crystal; space group; system; functional; remark; result
orthorhombic BaCaGe(100) surface; Pnma, #62; d_slab = 17.0 Å; HSE06; -; ionization potential 3.76 eV
orthorhombic NbW3Mo8(010) surface; Cmmm, #65; d_slab = 14.1 Å; PBEsol; -; surface energy 3.79 J/m²
orthorhombic La3Zn2Ga; Cmmm, #65; neutral lanthanum on the zinc site, 24-atom supercell, referenced to the pure elements; r2SCAN+SOC; doubtful: it includes the strain energy of another functional's geometry; formation energy 1.04 eV
rhombohedral Lu8O8H7F; R3m, #160; -; PBEsol; -; mean electron effective mass 0.84 electron masses
W5Mo4; -; (100) slab, ~9 Å thick, outermost W replaced by Co; PBEsol; -; "mean distance to the nearest neighbour 2.544 Å; height between the outermost atoms 7.428 Å; distance from a replaced site to the nearest atom of the rest of the film 2.434 Å"
monoclinic MgPb2I6; C2/m, #12; ultrathin sheet, 1-layer; r2SCAN+rVV10+SOC; doubtful: it includes the strain energy of another functional's geometry; formation energy -1.03 eV per atom
hexagonal ScAgSn(10-10) surface; P63mc, #186; d_slab = 3.9 Å; HSE06; doubtful: it includes the strain energy of another functional's geometry; surface energy 1.20 J/m²
orthorhombic Fe3Co; Cmmm, #65; -; r2SCAN+rVV10; -; "density of states within about 0.4 eV of the Fermi level 0.449 states/eV per atom; spin polarisation near the Fermi level -40.56 %; largest spin moment on one atom 2.874 μB"
trigonal RbGeO6I(11-20) surface; P312, #149; d_slab = 7.6 Å; r2SCAN; -; ionization potential 6.71 eV
orthorhombic Ti2NbSn; Ama2, #40; neutral titanium monovacancy (site 1 of 2), supercell size: 32 atoms; r2SCAN; -; "mean outward shift of the defect site's first shell of neighbours 0.008 Å; largest shift of a host atom 0.191 Å"
monoclinic BeZn3SeTe3(010) surface; Cm, #8; d_slab = 10.3 Å; r2SCAN; -; ionization potential 5.58 eV
hexagonal Ta2Ni3Zn; P63/mmc, #194; -; PBEsol; -; bulk modulus 224 GPa
rhombohedral Cu2SnCl6; R3, #146; lead substituting for copper (site 2 of 2), 1-in-8 replacement; rVV10; doubtful: the moment doesn't fit the electron count, so bands are partly filled on this k-mesh; "net spin moment of the cell 0.748 μB; largest spin moment on one atom 0.106 μB"
Sb2Se2S; Cm; -; MACE-MPA-0+D3(BJ) (machine-learned potential); -; volume 25.2 Å³ per atom
trigonal Pt3SeTe5; P31m, #157; -; r2SCAN; -; volume 25.3 Å³ per atom
trigonal Ta5NbC6; P-3m1, #164; neutral carbon monovacancy (site 2 of 3), supercell size: 48 atoms; optB88-vdW; -; density of states within about 0.4 eV of the Fermi level 0.335 states/eV per atom
orthorhombic ScOBr; Pmmn, #59; ultrathin sheet, 3-layer; rVV10; -; cleavage energy 0.28 J/m²
orthorhombic Hf2BN(100) surface; Cmcm, #63; d_slab = 8.3 Å; PBEsol; -; surface energy 2.99 J/m²
RaPbTeO6; P312; (11-20) surface, 11.0 Å film; GAM; -; ionization potential 6.66 eV
trigonal Au3Cu5Sn8; P-3m1, #164; neutral gold on the tin site (site 4 of 4), 48-atom supercell, referenced to the pure elements; r2SCAN; -; formation energy 0.18 eV
hexagonal Y3PtIn5; P-62m, #189; -; PET-OMat-S (machine-learned potential); -; formation energy -0.65 eV per atom
B19 NbPt; -; -; PET-OMat-S (machine-learned potential); -; volume 16.6 Å³ per atom
trigonal Pd2In3; P-3m1, #164; tin substituting for palladium, 8.33% Sn-doped; HSE06; -; density of states within about 0.4 eV of the Fermi level 0.204 states/eV per atom
hexagonal Fe6AlGaSi4; P6/mmm, #191; -; HISS; -; "density of states within about 0.4 eV of the Fermi level 0.206 states/eV per atom; spin polarisation near the Fermi level -22.45 %; largest spin moment on one atom 2.481 μB"